First-principles data

Compound  Space group  System  Functional  Remark  Static ε_r
pyrite-type ZnO2  -  ε_biax = -0.5% in the (110) plane  r2SCAN+D4  -  9.6
PbLaRbF6  P3  same cell size and shape as CsLaPbF6  DFT (PBEsol)  -  22.0
RbKH2F4  I422  pressurized to 2 GPa  DFT (PBEsol)  -  5.7
SnGeS4  I-4  -  DFT (PBEsol)  -  9.6
AuKF6  R-3m  -  r2SCAN meta-GGA  -  5.0
MgCd3Hg2S6  P3m1  -  N12  doubtful  12.1
TlInCd2F4Cl2  I4mm  at 2 GPa  r2SCAN meta-GGA  -  23.7
Ba2Ga4Te3Se5  Pm  -  DFT (PBEsol)  doubtful  11.3
MgCd4ZnS6  P3m1  -  DFT (PBEsol)  -  9.0
ZnAlBSe4  I-4  on the lattice of ZnAlBS4  DFT (PBEsol)  -  9.5
AgLi2PSe3S  Cm  -  r2SCAN meta-GGA  -  8.3
ScLiSe2  P-3m1  -  DFT (PBEsol)  -  21.4
TlBi2O4F  C2/m  same cell size and shape as Bi2InO4F  r2SCAN meta-GGA  -  33.9
KC4N3  P-1  -  DFT (PBEsol)  -  3.9
NbTaMg4N6  Cm  pressurized to 5 GPa  DFT (PBEsol)  -  31.2
ordered MgSe0.25Te0.75  R3m  -  DFT (PBEsol)  -  7.9